First-principles data

According to SevenNet-l3i5 (machine-learned potential), triclinic Mg4SnGeSi2O12 (P1, No. 1) has a mean atomic volume of 12 A^3/atom.

According to PET-MAD-S 1.6+D3(BJ) (machine-learned potential), monoclinic ordered WS1.75Te0.25 (Cm, No. 8) (uniaxially strained by +1.6% along [100]) has a mean atomic volume of 19 A^3/atom.

According to GGA-PBE, hexagonal WMoN2Br2 (P-6m2, No. 187) has a mean atomic volume of 15 A^3/atom.

At the rigid-ion Morse (force field) level, Li4Zr2SiGeO10 (P-4m2) shows a mean atomic volume of 11 A^3/atom.

According to PET-OMat-S (machine-learned potential), C14 HfFe2 (uniaxially strained by +0.75% along [0001]) has a mean atomic volume of 14 A^3/atom.

According to GGA-PBE, monoclinic AgAl3 (C2/m, No. 12) (P-1 symmetry prior to optimization) has a mean atomic volume of 17 A^3/atom.

According to GFN1-xTB (tight binding), tetragonal Si2GeC (P-4m2, No. 115) (uniaxially strained by +1.6% along [110]) has a mean atomic volume of 16 A^3/atom.

At the PET-OMat-S+D3(BJ) (machine-learned potential) level, tetragonal Ca2TiSnO6 (I4/m, No. 87) shows a mean atomic volume of 12 A^3/atom.

According to GFN1-xTB (tight binding), ZrSi4GeN8 (I-4) (+0.8% biaxial strain in the (001) plane) has a mean atomic volume of 11 A^3/atom.

According to r2SCAN meta-GGA, monoclinic Ti2ZrMoC4 (C2/m, No. 12) has a mean atomic volume of 11 A^3/atom.

According to Tersoff (force field), SiGe (Pmm2) (+0.8% biaxial strain in the (001) plane) has a mean atomic volume of 21 A^3/atom.

According to PBE+D3(BJ), hexagonal ordered W0.75Mo0.25Se2 (P-6m2, No. 187) (-1% equibiaxial strain in (0001)) has a mean atomic volume of 20 A^3/atom.